Relaxed structures from a DFT study of these cases:
- the reaction Ca* + F* + H2(g) → CaH* + HF(g) at a top Ca atom (originally bonded to 7 F) on CaF2(111)
- the reaction CaH* + F* → Ca vacancy + CaHF(g) at a top Ca atom (originally bonded to 7 F) on CaF2(111)
- the reaction Ca* + 2 F* → Ca vacancy + CaF2(g) at a top Ca atom (originally bonded to 7 F) on CaF2(111)
- the reaction Ca* + 2 F* + H2(g) → Ca vacancy + CaHF(g) + HF(g) at a top Ca atom (originally bonded to 7 F) on CaF2(111)
- the etch reaction CaF2(s) + H2(g) → CaHF(g) + HF(g) of bulk CaF2 (Fm-3m)
- the reaction Ca* + F* + SiH4(g) → CaH* + SiH3F(g) at a top Ca atom (originally bonded to 7 F) on CaF2(111)
- the reaction Ca* + 2 F* + SiH4(g) → Ca vacancy + CaHF(g) + SiH3F(g) at a top Ca atom (originally bonded to 7 F) on CaF2(111)
- a top Ca atom (originally bonded to 7 F) carrying 1 H (the surface has 1 F fewer) on CaF2(111)

They can include metastable forms and reference structures, such as a clean host or a free molecule. Learned potentials proposed many of the starting structures, and made any amorphous part.

A slab (36 Ca, 71 F and 1 H atoms), relaxed in r2SCAN+rVV10 with the first 24 atoms held:
108
Lattice="13.2681 0 0 6.634 11.4905 0 0 0 27.5" pbc="T T F"
F -0.001 0 6.001
F 6.634 0 6
F 3.317 1.915 6
F 9.951 1.915 6.001
F 6.633 3.83 6
F 13.267 3.83 6.002
F 3.317 5.744 6
F 9.951 5.745 6
F 6.634 7.66 6.001
F 13.268 7.66 6.001
F 9.951 9.575 6.001
F 16.585 9.576 6.001
Ca 2.211 -0.001 6.802
Ca 8.845 0 6.802
Ca 5.528 1.914 6.802
Ca 12.162 1.915 6.802
Ca 2.211 3.83 6.802
Ca 8.845 3.83 6.802
Ca 5.528 5.745 6.802
Ca 12.162 5.745 6.802
Ca 8.845 7.66 6.802
Ca 15.479 7.66 6.802
Ca 5.528 9.575 6.802
Ca 12.162 9.575 6.802
F 4.423 0.001 7.591
F 11.056 -0.001 7.591
F 1.106 1.914 7.591
F 7.74 1.916 7.591
F 4.423 3.83 7.591
F 11.056 3.829 7.591
F 7.741 5.746 7.594
F 14.373 5.745 7.591
F 11.055 7.659 7.593
F 17.689 7.66 7.591
F 7.74 9.574 7.593
F 14.373 9.575 7.591
F 8.845 0 9.133
F 5.531 1.919 9.135
F 12.165 1.91 9.135
F 2.211 3.83 9.133
F 8.845 3.831 9.134
F 5.529 5.746 9.135
F 12.161 5.745 9.135
F 8.845 7.66 9.139
F 15.474 7.66 9.135
F 5.529 9.574 9.134
F 12.161 9.574 9.134
F 8.845 11.488 9.134
Ca 4.424 0.003 9.921
Ca 1.107 1.913 9.923
Ca 7.741 1.917 9.923
Ca 4.423 3.832 9.923
Ca 11.058 3.826 9.921
Ca 7.741 5.748 9.929
Ca 14.371 5.745 9.923
Ca 11.053 7.66 9.929
Ca 17.687 7.66 9.921
Ca 7.742 9.572 9.928
Ca 14.37 9.575 9.923
Ca 17.692 11.487 9.923
F 6.635 0.001 10.708
F 3.317 1.916 10.708
F 9.952 1.912 10.71
F 6.639 3.839 10.719
F 13.269 3.827 10.709
F 3.315 5.744 10.709
F 9.955 5.738 10.714
F 6.626 7.659 10.714
F 13.258 7.66 10.719
F 9.955 9.582 10.714
F 16.583 9.575 10.708
F 6.639 11.482 10.719
F 4.43 0.012 12.253
F 1.107 1.914 12.253
F 7.741 1.916 12.251
F 4.423 3.831 12.252
F 11.064 3.818 12.252
F 14.372 5.744 12.251
F 7.752 5.766 12.27
F 11.032 7.659 12.269
F 17.676 7.66 12.253
F 7.752 9.553 12.269
F 14.373 9.575 12.252
F 17.691 11.488 12.252
Ca 6.639 0.006 13.043
Ca 3.32 1.921 13.043
Ca 9.954 1.907 13.043
Ca 6.637 3.834 13.048
Ca 13.272 3.824 13.043
Ca 9.965 5.721 13.048
Ca 16.577 5.743 13.043
Ca 6.606 7.66 13.048
Ca 13.262 7.66 13.048
Ca 9.964 9.599 13.049
Ca 16.578 9.575 13.042
Ca 6.636 11.485 13.048
F 2.216 0.009 13.835
F 8.845 0.001 13.841
F 5.533 1.922 13.842
F 12.166 1.907 13.842
F 2.211 3.831 13.841
F 8.85 3.818 13.835
F 5.516 5.743 13.834
F 12.17 5.735 13.835
F 15.472 7.659 13.842
F 12.17 9.584 13.835
F 18.785 9.577 13.835
H 8.845 7.66 13.971

A slab (36 Ca, 71 F and 1 H atoms), relaxed in r2SCAN+rVV10 with the first 24 atoms held:
108
Lattice="13.2681 0 0 6.634 11.4905 0 0 0 27.5" pbc="T T F"
F -0.001 0 6.001
F 6.634 0 6
F 3.317 1.915 6
F 9.951 1.915 6.001
F 6.633 3.83 6
F 13.267 3.83 6.002
F 3.317 5.744 6
F 9.951 5.745 6
F 6.634 7.66 6.001
F 13.268 7.66 6.001
F 9.951 9.575 6.001
F 16.585 9.576 6.001
Ca 2.211 -0.001 6.802
Ca 8.845 0 6.802
Ca 5.528 1.914 6.802
Ca 12.162 1.915 6.802
Ca 2.211 3.83 6.802
Ca 8.845 3.83 6.802
Ca 5.528 5.745 6.802
Ca 12.162 5.745 6.802
Ca 8.845 7.66 6.802
Ca 15.479 7.66 6.802
Ca 5.528 9.575 6.802
Ca 12.162 9.575 6.802
F 4.421 0 7.591
F 11.057 -0.001 7.592
F 1.106 1.914 7.592
F 7.74 1.916 7.592
F 4.422 3.829 7.592
F 11.055 3.83 7.592
F 7.74 5.744 7.592
F 14.374 5.745 7.591
F 4.421 7.66 7.592
F 11.056 7.66 7.59
F 7.739 9.576 7.591
F 14.374 9.575 7.592
F 8.845 0 9.135
F 5.529 1.914 9.134
F 12.162 1.916 9.135
F 2.211 3.83 9.135
F 8.847 3.832 9.137
F 5.528 5.745 9.135
F 12.163 5.744 9.134
F 8.844 7.66 9.133
F 15.476 7.66 9.137
F 5.529 9.575 9.135
F 12.163 9.575 9.134
F 8.847 11.488 9.136
Ca 4.423 -0.001 9.924
Ca 11.057 0 9.923
Ca 1.106 1.914 9.923
Ca 7.74 1.915 9.923
Ca 4.423 3.83 9.923
Ca 11.057 3.83 9.924
Ca 7.74 5.746 9.924
Ca 14.373 5.745 9.924
Ca 4.422 7.66 9.923
Ca 11.057 7.66 9.925
Ca 7.74 9.574 9.924
Ca 14.373 9.575 9.924
F 0.001 0 10.712
F 6.634 0 10.712
F 3.317 1.914 10.712
F 9.951 1.915 10.712
F 6.634 3.83 10.712
F 13.268 3.83 10.712
F 3.317 5.744 10.712
F 9.954 5.751 10.717
F 6.634 7.66 10.712
F 13.261 7.66 10.717
F 9.954 9.569 10.716
F 16.586 9.575 10.712
F 4.423 0.002 12.255
F 11.057 0 12.256
F 7.739 1.914 12.255
F 14.372 1.916 12.255
F 4.423 3.829 12.256
F 11.056 3.828 12.256
F 7.738 5.743 12.256
F 14.375 5.744 12.255
F 4.424 7.66 12.255
H 11.057 7.66 12.252
F 7.738 9.576 12.255
F 14.377 9.576 12.255
Ca 0 0 13.045
Ca 6.634 -0.001 13.043
Ca 3.316 1.915 13.045
Ca 9.95 1.914 13.045
Ca 6.634 3.829 13.045
Ca 13.268 3.831 13.042
Ca 3.318 5.744 13.045
Ca 9.951 5.745 13.043
Ca 6.635 7.66 13.042
Ca 13.268 7.66 13.043
Ca 9.951 9.575 13.044
Ca 16.587 9.574 13.045
F 2.21 0.002 13.842
F 8.845 0 13.843
F 5.529 1.914 13.844
F 12.162 1.915 13.844
F 2.21 3.831 13.843
F 8.844 3.826 13.844
F 5.529 5.745 13.843
F 12.157 5.755 13.832
F 8.857 7.66 13.833
F 15.483 7.66 13.844
F 5.529 9.574 13.842
F 12.157 9.565 13.832

A molecule (1 Ca, 1 F and 1 H atoms), relaxed in r2SCAN+rVV10:
3
pbc="F F F"
Ca 0.182 -0.391 0.262
H -1.434 -0.821 -0.883
F 1.252 1.213 0.62
